Simulation summary

Q: What does r2SCAN meta-GGA give for Pd8GaSn2 [Immm]?
A: The mean imaginary part of the interband dielectric function from 800 to 2500 nm is 29.

Q: What does r2SCAN meta-GGA give for orthorhombic Ba2Ge5Zn3 [Ibam]?
A: The reflectance dip wavelength is 540 nm and the dip reflectance is 51 %.

Q: What does r2SCAN meta-GGA give for CaAu2Ga2 [P4/nmm]?
A: The σ_abs/V for a small spherical nanoparticle in water at λ = 400–700 nm is 24 μm²/μm³ and the σ_abs/V for a small spherical nanoparticle in water at λ = 700–1350 nm is 4.3 μm²/μm³.

Task: estimate the r2SCAN+rVV10 result for monoclinic S3Tl4 [P2_1/c].
Answer: effective mass of electrons at an angle of 3° to [10−1] 0.41 m₀, effective electron mass in the b direction 0.53 m₀ and effective mass of electrons at an angle of 5° to [101] 1.6 m₀

Task: estimate the r2SCAN meta-GGA result for rhombohedral Cr2H6KO14Sc3 [R-3m].
Answer: V_zz at the H nucleus 3.94 ×10²¹ V/m², asymmetry parameter η of the H EFG tensor 0.04, magnitude of the H quadrupole coupling constant 0.273 MHz and highest nuclear quadrupole resonance frequency of hydrogen 0.207 MHz

Task: estimate the r2SCAN meta-GGA result for hexagonal CaLaP2Pd2 [P6_3/mmc].
Answer: Ca-3d N(E_F) per eV per Ca atom 0.11, La-5d N(E_F) per eV per La atom 0.19, La-4f N(E_F) per eV per La atom 0.041, Pd-4d N(E_F) per eV per Pd atom 0.20 and P-3p N(E_F) per eV per P atom 0.27

Q: What does r2SCAN meta-GGA give for cubic CaPtZn4 [F-43m]?
A: The nearest-neighbour Zn–Zn distance is 2.52 angstrom, the minimum platinum–zinc bond distance d_min is 2.98 angstrom and the minimum calcium–zinc bond distance d_min is 2.99 angstrom.

Task: estimate the r2SCAN meta-GGA result for monoclinic Au2Cu5Zn4 [C2/m].
Answer: elastic constant C46 -2.2 GPa

Q: What does r2SCAN+rVV10 give for rhombohedral CeNaSeTe [R3m]?
A: The Ce-projected spin moment magnitude from a calculation with spin-orbit coupling is 1.01 μB.

Task: estimate the r2SCAN meta-GGA result for tetragonal As2GeNi9 [P4/mmm].
Answer: interband ε_2 at 0.5 eV 38, interband ε_2 at 0.75 eV 21, interband ε_2 at 1 eV 29, interband ε_2 at 1.25 eV 63, interband ε_2 at 1.5 eV 61 and interband ε_2 at 2 eV 24

Task: estimate the r2SCAN meta-GGA result for orthorhombic Ag2AuLa3 [Cmmm].
Answer: formation energy from the elements -0.5 eV atom⁻¹

Task: estimate the r2SCAN meta-GGA result for CrMnPt6 [P4/mmm].
Answer: average volume per atom 15 Å3/atom